Li2TaNbO6 (I4mm) by SevenNet-0 (machine-learned potential) (remark: doubtful: the cell and its end members may not have kept one structure) => mixing enthalpy with respect to P4mm LiNbO3 and P4mm LiTaO3 2.144 meV/atom